DFT results

r2SCAN run on monoclinic ordered In₀.₆Al₀.₄P in Cm, no. 8, (010) facet, 6.1 Å slab finished: E_vac − E_VBM = 5.7 eV